Compound & Symmetry & System & Theory & Cell volume per atom [A^3/atom] \\
\hline
Hf2N2O & I4/mmm & - & OFR2 & 17.1 \\
VMo3Cu4Al4 & I4mm & at 4 GPa & MACE-MPA-0 (machine-learned potential) & 13.7 \\
LaSc2InN & P4/mmm & - & hybrid DFT (HSE06) & 21.1 \\
Tl2SiSe3 & P-1 & -2.4% biaxial strain in the (001) plane & DFT-PBEsol & 27.0 \\